Relaxed structures from a DFT study of V on Si's site at the perfect screw dislocation in Si (Fd-3m)

They can include metastable forms and reference structures, such as a clean host or a free molecule. Learned potentials proposed many of the starting structures, and made any amorphous part.

The defect in the dipole's cell (Si575V, charge -1, net moment 2 μB), relaxed in r2SCAN:
576
Lattice="20.3435 -18.8596 1.9249 19.8426 18.8596 -1.9245 0 0 15.3992" pbc="T T T"
Si 28.895 9.8 -0.962
Si 13.278 8.984 -0.696
Si 26.666 9.043 -0.741
Si 13.277 6.625 -0.629
Si 15.501 9.781 -0.551
Si 24.414 13.001 -0.577
Si 17.764 5.878 -0.463
Si 24.448 5.91 -0.541
Si 19.984 6.682 -0.454
Si 19.974 9.039 -0.494
Si 22.197 9.839 -0.539
Si 15.497 12.139 -0.516
Si 22.189 12.199 -0.484
Si 17.717 12.938 -0.44
Si 17.792 3.524 -0.324
Si 17.695 15.294 -0.305
Si 19.907 16.105 -0.285
Si 13.567 -0.453 0.048
Si 15.731 0.365 -0.031
Si 39.043 0.386 0.015
Si 19.84 18.457 -0.038
Si 26.725 -0.397 0.059
Si 5.595 0.441 0.083
Si 32.315 0.356 0.13
Si 24.644 -3.514 0.398
Si 13.501 -2.813 0.359
Si 5.489 2.787 0.36
Si 34.556 3.514 0.41
Si 26.866 -2.725 0.538
Si 11.317 -3.706 0.643
Si 28.925 0.185 0.62
Si 32.362 2.692 0.561
Si 7.72 3.515 0.608
Si 11.306 -6.026 0.717
Si 7.714 5.892 0.701
Si 29.153 -6.628 0.826
Si 30.023 6.624 0.826
Si 30.021 8.993 0.909
Si 9.056 -6.698 1.041
Si 9.927 6.667 1.045
Si 9.926 9.035 0.962
Si 27.816 3.491 1.129
Si 27.797 5.859 1.103
Si 31.349 -5.794 1.153
Si 31.305 -3.385 1.175
Si 12.155 9.799 1.176
Si 25.551 9.834 1.225
Si 12.204 2.681 1.348
Si 14.408 5.851 1.341
Si 25.547 12.201 1.295
Si 6.762 -2.668 1.379
Si 16.632 6.649 1.437
Si 23.33 6.696 1.393
Si 16.624 9.006 1.388
Si 23.321 9.055 1.367
Si 18.846 9.807 1.43
Si 14.375 12.925 1.398
Si 4.544 -3.493 1.501
Si 33.564 -2.776 1.543
Si 25.585 2.749 1.508
Si 14.424 3.492 1.489
Si 21.107 5.9 1.476
Si 18.836 12.163 1.477
Si 21.056 12.966 1.465
Si 10.283 -0.551 1.604
Si 18.916 2.736 1.634
Si 21.129 3.544 1.607
Si 21.027 15.32 1.609
Si 23.334 -0.394 1.922
Si 33.538 -0.438 1.915
Si 2.19 0.414 1.91
Si 12.402 0.356 1.881
Si 18.985 0.384 1.897
Si 25.504 0.403 1.856
Si 16.777 -0.431 1.951
Si 6.675 -0.341 2.029
Si 35.74 0.373 1.959
Si 19.158 -16.121 2.187
Si 21.37 -15.307 2.206
Si 21.276 -3.541 2.208
Si 16.828 -2.785 2.184
Si 21.351 -12.951 2.334
Si 19.091 -6.696 2.338
Si 21.308 -5.894 2.348
Si 14.616 -3.593 2.289
Si 23.486 -2.733 2.256
Si 35.675 2.718 2.28
Si 4.363 3.575 2.287
Si 16.897 -12.203 2.377
Si 23.569 -12.146 2.409
Si 16.885 -9.85 2.424
Si 23.57 -9.787 2.44
Si 19.104 -9.05 2.381
Si 14.628 -5.95 2.419
Si 14.68 -12.998 2.471
Si 25.795 -6.623 2.515
Si 10.152 -2.777 2.511
Si 12.411 -9.108 2.618
Si 25.789 -8.978 2.577
Si 12.414 -6.756 2.627
Si 28.049 -3.488 2.588
Si 31.17 3.486 2.573
Si 28.033 -5.854 2.702
Si 8.814 2.87 2.655
Si 31.156 5.846 2.7
Si 8.709 0.563 2.932
Si 28.897 9.806 2.887
Si 7.935 -5.875 3.031
Si 28.77 0.525 3.012
Si 11.059 5.858 3.039
Si 32.493 -6.699 3.078
Si 28.917 2.844 3.065
Si 26.684 6.65 3.091
Si 26.675 9.023 3.107
Si 7.945 -3.504 3.154
Si 30.267 -2.753 3.208
Si 11.062 3.49 3.18
Si 13.282 6.648 3.222
Si 13.274 9.012 3.152
Si 24.448 5.91 3.309
Si 15.503 9.786 3.298
Si 22.194 9.833 3.307
Si 15.494 12.142 3.332
Si 24.409 12.991 3.26
Si 24.468 3.557 3.43
Si 17.756 5.872 3.385
Si 19.978 6.676 3.391
Si 19.97 9.033 3.353
Si 22.186 12.191 3.362
Si 17.715 12.942 3.411
Si 34.701 -3.58 3.452
Si 3.394 -2.722 3.485
Si 15.562 2.703 3.473
Si 22.25 2.761 3.549
Si 17.78 3.515 3.521
Si 17.691 15.298 3.547
Si 36.919 -2.78 3.562
Si 19.904 16.106 3.57
Si 3.239 -0.381 3.824
Si 26.714 -0.361 3.777
Si 36.898 -0.427 3.822
Si 15.602 0.359 3.827
Si 22.274 0.412 3.823
Si 19.844 18.456 3.849
Si 13.377 -0.459 3.929
Si 20.088 -0.404 3.854
Si 5.405 0.434 3.901
Si 32.513 0.363 3.924
Si 39.098 0.385 3.858
Si 22.496 -16.095 4.105
Si 17.946 -3.569 4.125
Si 20.156 -2.756 4.102
Si 18.045 -15.338 4.151
Si 24.63 -3.495 4.245
Si 13.487 -2.805 4.207
Si 30.407 -0.572 4.224
Si 5.475 2.794 4.212
Si 18.016 -12.982 4.281
Si 24.69 -12.931 4.336
Si 20.235 -12.177 4.271
Si 20.225 -9.82 4.309
Si 15.754 -6.727 4.332
Si 22.437 -6.66 4.299
Si 17.971 -5.924 4.256
Si 34.53 3.491 4.263
Si 13.544 -12.24 4.44
Si 15.759 -9.083 4.365
Si 22.446 -9.017 4.351
Si 24.658 -5.855 4.396
Si 26.85 -2.686 4.37
Si 32.309 2.687 4.41
Si 26.912 -12.147 4.506
Si 13.54 -9.889 4.502
Si 26.913 -9.792 4.519
Si 11.256 -3.533 4.456
Si 7.659 3.686 4.495
Si 11.264 -5.91 4.551
Si 7.671 6.005 4.569
Si 29.149 -6.681 4.691
Si 30.021 6.65 4.686
Si 29.142 -9.039 4.764
Si 9.93 9.028 4.821
Si 30.021 9.011 4.761
Si 9.05 -6.686 4.894
Si 9.923 6.671 4.894
Si 31.402 -6.015 5.014
Si 27.798 5.89 5.008
Si 31.411 -3.698 5.08
Si 27.801 3.529 5.085
Si 12.162 9.775 5.062
Si 25.542 9.843 5.06
Si 25.536 12.203 5.14
Si 6.771 -2.7 5.2
Si 12.214 2.653 5.227
Si 14.405 5.846 5.192
Si 23.323 6.699 5.24
Si 16.623 9.005 5.239
Si 23.317 9.056 5.214
Si 4.55 -3.51 5.34
Si 14.432 3.48 5.345
Si 21.101 5.904 5.323
Si 16.632 6.646 5.288
Si 18.848 9.807 5.28
Si 18.838 12.165 5.327
Si 14.383 12.914 5.258
Si 21.061 12.968 5.314
Si 33.596 -2.81 5.394
Si 25.575 2.781 5.369
Si 8.687 0.532 5.455
Si 18.908 2.738 5.479
Si 21.122 3.549 5.452
Si 21.034 15.326 5.459
Si 6.568 -0.375 5.736
Si 18.96 0.386 5.728
Si 25.622 0.436 5.679
Si 33.663 -0.455 5.752
Si 16.772 -0.432 5.757
Si 23.415 -0.376 5.763
Si 2.204 0.412 5.816
Si 35.83 0.36 5.798
Si 12.301 0.326 5.877
Si 19.175 -16.123 6.037
Si 16.821 -2.783 6.026
Si 21.384 -15.314 6.055
Si 14.612 -3.594 6.135
Si 21.28 -3.532 6.061
Si 23.493 -2.719 6.111
Si 35.68 2.701 6.12
Si 4.362 3.573 6.144
Si 21.359 -12.957 6.184
Si 16.889 -12.21 6.229
Si 19.101 -9.05 6.234
Si 19.091 -6.694 6.192
Si 21.309 -5.888 6.2
Si 14.668 -13.013 6.329
Si 23.577 -12.154 6.26
Si 16.88 -9.854 6.277
Si 23.568 -9.798 6.29
Si 14.63 -5.948 6.261
Si 12.408 -9.09 6.444
Si 25.794 -9.016 6.422
Si 12.408 -6.734 6.431
Si 25.785 -6.655 6.358
Si 28.003 -3.511 6.408
Si 8.822 2.756 6.363
Si 31.128 3.478 6.439
Si 28.01 -5.874 6.546
Si 10.163 -2.886 6.503
Si 31.139 5.846 6.551
Si 30.371 -0.6 6.694
Si 28.893 9.811 6.74
Si 10.266 -0.579 6.78
Si 7.919 -5.874 6.887
Si 30.254 -2.907 6.929
Si 11.043 5.852 6.886
Si 26.651 6.727 6.937
Si 32.507 -6.737 6.997
Si 7.916 -3.506 7.031
Si 28.901 2.769 7.013
Si 11.03 3.483 7.005
Si 13.278 8.982 7.018
Si 26.656 9.072 6.954
Si 13.278 6.624 7.077
Si 24.416 12.994 7.117
Si 17.765 5.879 7.238
Si 24.438 5.926 7.159
Si 19.986 6.681 7.245
Si 19.975 9.038 7.205
Si 15.502 9.779 7.152
Si 22.2 9.837 7.159
Si 15.496 12.137 7.193
Si 22.19 12.196 7.215
Si 34.709 -3.593 7.317
Si 3.411 -2.725 7.329
Si 15.582 2.712 7.332
Si 24.45 3.573 7.288
Si 17.716 12.937 7.264
Si 36.919 -2.785 7.422
Si 22.236 2.768 7.397
Si 17.796 3.525 7.378
Si 17.69 15.293 7.404
Si 19.904 16.104 7.42
Si 32.392 0.305 7.626
Si 22.262 0.415 7.64
Si 3.369 -0.381 7.693
Si 13.57 -0.45 7.75
Si 20.063 -0.402 7.687
Si 26.625 -0.382 7.686
Si 36.877 -0.436 7.707
Si 15.734 0.369 7.673
Si 39.064 0.383 7.724
Si 19.833 18.455 7.681
Si 5.594 0.439 7.787
Si 20.149 -2.753 7.95
Si 28.735 0.555 7.885
Si 22.495 -16.093 7.968
Si 18.047 -15.34 7.993
Si 17.939 -3.564 7.973
Si 18.018 -12.985 8.128
Si 20.235 -12.18 8.116
Si 22.435 -6.664 8.148
Si 17.964 -5.92 8.107
Si 24.633 -3.506 8.091
Si 13.503 -2.81 8.06
Si 5.489 2.785 8.063
Si 34.524 3.466 8.097
Si 24.693 -12.93 8.197
Si 20.225 -9.824 8.157
Si 15.753 -9.082 8.217
Si 22.444 -9.02 8.199
Si 15.745 -6.725 8.184
Si 24.656 -5.864 8.241
Si 26.851 -2.701 8.231
Si 32.304 2.64 8.222
Si 13.528 -12.231 8.29
Si 13.526 -9.867 8.349
Si 11.318 -3.702 8.343
Si 7.719 3.512 8.31
Si 26.907 -12.128 8.406
Si 26.909 -9.779 8.397
Si 11.307 -6.021 8.417
Si 7.713 5.888 8.405
Si 29.143 -6.673 8.539
Si 30.02 6.663 8.541
Si 29.144 -9.034 8.617
Si 30.025 9.022 8.616
Si 9.056 -6.691 8.741
Si 9.925 9.027 8.674
Si 27.765 6.001 8.843
Si 9.927 6.661 8.751
Si 31.367 -5.925 8.874
Si 27.755 3.685 8.9
Si 12.155 9.787 8.902
Si 25.549 9.844 8.932
Si 31.355 -3.569 8.951
Si 12.205 2.682 9.05
Si 14.409 5.853 9.047
Si 25.546 12.207 8.998
Si 6.763 -2.671 9.078
Si 16.634 6.65 9.139
Si 23.328 6.703 9.101
Si 16.625 9.007 9.092
Si 23.32 9.06 9.07
Si 18.848 9.807 9.132
Si 14.371 12.924 9.107
Si 4.545 -3.499 9.199
Si 33.577 -2.813 9.241
Si 25.571 2.793 9.212
Si 14.426 3.493 9.192
Si 21.107 5.902 9.18
Si 18.837 12.163 9.18
Si 21.057 12.964 9.166
Si 10.285 -0.55 9.303
Si 18.92 2.738 9.339
Si 21.134 3.546 9.316
Si 21.026 15.319 9.311
Si 25.49 0.438 9.535
Si 33.478 -0.473 9.565
Si 23.327 -0.379 9.613
Si 35.697 0.347 9.634
Si 2.186 0.412 9.621
Si 12.403 0.357 9.583
Si 18.989 0.387 9.613
Si 16.782 -0.427 9.659
Si 6.676 -0.343 9.731
Si 19.163 -16.124 9.888
Si 21.373 -15.308 9.907
Si 21.277 -3.538 9.907
Si 16.831 -2.782 9.887
Si 21.351 -12.952 10.036
Si 19.089 -6.7 10.038
Si 21.307 -5.892 10.049
Si 14.619 -3.588 9.99
Si 23.485 -2.72 9.952
Si 35.66 2.694 9.969
Si 4.362 3.575 9.989
Si 16.884 -12.222 10.075
Si 23.568 -12.148 10.11
Si 16.877 -9.863 10.124
Si 23.566 -9.79 10.141
Si 19.098 -9.057 10.082
Si 14.632 -5.944 10.12
Si 14.661 -13.03 10.165
Si 25.787 -6.629 10.212
Si 10.153 -2.774 10.211
Si 12.416 -9.092 10.321
Si 25.784 -8.983 10.277
Si 12.417 -6.744 10.329
Si 28.025 -3.5 10.267
Si 28.788 0.568 10.333
Si 31.161 3.47 10.259
Si 28.019 -5.862 10.398
Si 8.815 2.869 10.356
Si 31.16 5.836 10.389
Si 8.71 0.562 10.632
Si 28.897 9.819 10.596
Si 7.936 -5.872 10.734
Si 28.911 2.852 10.727
Si 11.059 5.857 10.743
Si 32.491 -6.715 10.833
Si 30.24 -2.792 10.848
Si 26.672 6.703 10.838
Si 26.667 9.061 10.834
Si 7.946 -3.502 10.855
Si 11.062 3.489 10.883
Si 13.283 6.647 10.931
Si 13.273 9.012 10.87
Si 24.448 5.923 11.021
Si 15.503 9.789 11.001
Si 22.195 9.834 11.011
Si 15.492 12.145 11.039
Si 24.411 12.991 10.965
Si 17.758 5.872 11.087
Si 19.979 6.676 11.095
Si 19.971 9.033 11.055
Si 22.187 12.192 11.064
Si 17.713 12.944 11.113
Si 34.687 -3.581 11.177
Si 3.395 -2.726 11.184
Si 15.565 2.702 11.174
Si 17.782 3.515 11.225
Si 24.476 3.568 11.151
Si 36.903 -2.78 11.271
Si 22.261 2.764 11.261
Si 17.685 15.301 11.251
Si 19.899 16.107 11.27
Si 26.797 -0.321 11.378
Si 3.241 -0.383 11.528
Si 36.826 -0.429 11.539
Si 15.604 0.359 11.531
Si 22.315 0.415 11.544
Si 19.827 18.458 11.543
Si 13.379 -0.458 11.631
Si 20.117 -0.399 11.566
Si 32.411 0.3 11.589
Si 5.406 0.435 11.602
Si 39.048 0.38 11.565
Si 30.25 -0.587 11.659
Si 22.496 -16.096 11.808
Si 18.033 -15.349 11.844
Si 17.954 -3.567 11.826
Si 20.166 -2.752 11.806
Si 24.648 -3.473 11.932
Si 13.489 -2.803 11.908
Si 5.475 2.795 11.913
Si 18.01 -12.991 11.979
Si 24.691 -12.929 12.037
Si 20.23 -12.18 11.97
Si 20.225 -9.821 12.009
Si 15.757 -6.727 12.032
Si 22.444 -6.652 11.998
Si 17.974 -5.923 11.957
Si 26.865 -2.642 12.049
Si 34.522 3.47 11.951
Si 13.543 -12.245 12.133
Si 15.759 -9.084 12.065
Si 22.447 -9.012 12.051
Si 24.666 -5.837 12.092
Si 32.308 2.639 12.083
Si 26.913 -12.143 12.208
Si 13.542 -9.892 12.199
Si 26.914 -9.786 12.22
Si 11.258 -3.528 12.158
Si 7.66 3.689 12.195
Si 11.266 -5.904 12.253
Si 7.673 6.01 12.269
Si 29.143 -6.664 12.394
Si 30.032 6.638 12.38
Si 29.14 -9.025 12.466
Si 9.929 9.041 12.52
Si 30.026 9.003 12.459
Si 9.052 -6.676 12.599
Si 9.924 6.68 12.594
Si 31.372 -5.937 12.734
Si 27.82 5.859 12.706
Si 31.329 -3.596 12.828
Si 27.858 3.481 12.792
Si 12.153 9.809 12.765
Si 25.539 9.854 12.783
Si 6.771 -2.7 12.9
Si 12.214 2.652 12.927
Si 14.407 5.84 12.893
Si 23.322 6.7 12.95
Si 16.625 9.005 12.939
Si 23.317 9.058 12.92
Si 25.534 12.211 12.853
Si 4.551 -3.51 13.041
Si 14.433 3.476 13.045
Si 21.101 5.903 13.028
Si 16.631 6.645 12.988
Si 18.849 9.807 12.98
Si 18.84 12.165 13.025
Si 14.374 12.929 12.959
Si 21.062 12.97 13.014
Si 33.552 -2.803 13.105
Si 25.617 2.777 13.075
Si 8.689 0.533 13.154
Si 18.912 2.737 13.182
Si 21.126 3.548 13.158
Si 21.036 15.327 13.155
Si 6.571 -0.374 13.435
Si 18.972 0.385 13.431
Si 25.767 0.436 13.373
Si 33.504 -0.461 13.51
Si 16.78 -0.433 13.457
Si 23.517 -0.367 13.471
Si 2.193 0.413 13.512
Si 35.712 0.351 13.516
Si 12.298 0.325 13.577
Si 19.162 -16.126 13.735
Si 16.824 -2.784 13.725
Si 21.376 -15.315 13.753
Si 14.614 -3.595 13.834
Si 21.299 -3.525 13.762
Si 23.519 -2.713 13.811
Si 35.662 2.702 13.824
Si 4.361 3.578 13.842
Si 21.358 -12.956 13.883
Si 16.883 -12.218 13.926
Si 19.1 -9.051 13.934
Si 19.096 -6.693 13.891
Si 21.316 -5.883 13.9
Si 14.662 -13.029 14.02
Si 23.578 -12.146 13.959
Si 16.879 -9.859 13.976
Si 23.576 -9.787 13.989
Si 14.631 -5.95 13.96
Si 12.41 -9.094 14.142
Si 25.803 -8.99 14.119
Si 12.409 -6.736 14.13
Si 25.807 -6.62 14.055
Si 28.056 -3.415 14.082
V 30.327 0.099 14.133
Si 8.823 2.757 14.061
Si 31.172 3.422 14.127
Si 28.029 -5.799 14.238
Si 10.162 -2.885 14.204
Si 31.146 5.808 14.237
Si 10.265 -0.579 14.481
Si 7.919 -5.871 14.592
Si 30.206 -2.44 14.561
Si 29.009 2.484 14.61
Si 11.042 5.854 14.583
Si 26.672 6.686 14.638
Si 32.486 -6.689 14.7
Si 7.915 -3.504 14.733
Si 11.03 3.485 14.703
Si 34.692 -3.578 15.018
Si 3.412 -2.723 15.027
Si 15.581 2.708 15.03
Si 24.466 3.554 14.987
Si 36.906 -2.779 15.123
Si 22.248 2.761 15.097
Si 22.304 0.408 15.331
Si 3.37 -0.378 15.384
Si 20.09 -0.403 15.382
Si 36.845 -0.428 15.395
Si 20.156 -2.754 15.647
Si 22.492 -16.091 15.665
Si 18.034 -15.347 15.691
Si 17.943 -3.564 15.671
Si 18.013 -12.989 15.826
Si 20.231 -12.182 15.814
Si 22.438 -6.665 15.847
Si 17.965 -5.921 15.805
Si 24.696 -12.923 15.895
Si 20.225 -9.826 15.856
Si 15.752 -9.086 15.915
Si 22.445 -9.021 15.897
Si 15.745 -6.728 15.882
Si 24.66 -5.867 15.941
Si 13.53 -12.246 15.985
Si 13.524 -9.879 16.044
Si 26.91 -12.115 16.103
Si 26.917 -9.761 16.093
Si 29.15 -9 16.311
